According to DFT (PBE), hexagonal B2 Ir3 Lu1 (No. 191) has a calculated energy gap of 0.0 eV.